Calculated properties

At the HSE06 level, SrScGa in P4/nmm shows a cell volume per atom of 29.0 Å3/atom.
At the TM level, Cu2SnSTeSe in P21 (remark: doubtful: it includes the strain energy of another functional's geometry) shows an enthalpy of formation of -0.16 eV atom⁻¹.
At the HSE06 level, BaSrC2O6 in Pm (remark: doubtful: it includes the strain energy of another functional's geometry) shows an excess enthalpy over a mechanical mixture of P21/m BaCO3 and P21/m SrCO3 of 9.555 meV atom⁻¹.
At the PET-OMAD-S+D3(BJ) (machine-learned potential) level, rhombohedral bismuth triselenide (+2.4% uniaxial strain parallel to [11-20]) shows a softest optical mode frequency at q = 0 (negative if unstable) of 41.06 cm^-1.
According to GGA-PBEsol, BaLaZr2O5 in P4/mmm has a softest optical mode frequency at q = 0 (negative if unstable) of 63.31 cm^-1, a phonon contribution to the basal-plane electrical resistivity at 300 K of 61.66 μΩ cm, a phonon-limited resistivity along the c axis at 300 K of 174.6 μΩ cm, an electron-phonon coupling constant λ of 0.579 and an electronic mean free path at T = 300 K of 3.928 nm.
At the GW (G₀W₀@HSE06) level, calcite (calcium carbonate) ((10-10) biaxial strain, ε = +0.75%) shows a calculated direct band gap of 8.992 eV.
According to PBEsol+D3(BJ), InGa3P2As2 in R3m (remark: doubtful: it includes the strain energy of another functional's geometry) has an enthalpy of formation of -0.23 eV atom⁻¹.
At the GGA-PBEsol level, Nb5Ag in Cmmm shows a softest optical mode frequency at q = 0 (negative if unstable) of 97.74 cm^-1.